Within DFT (r2SCAN), NaInSnF6 [P312] is found to have a formation energy of -2.63 eV/atom.